triclinic C₁₆H₈N₂ [P-1, #2] was studied in rVV10, where its harmonic mean of the directional hole effective masses equals 2.945 m_e.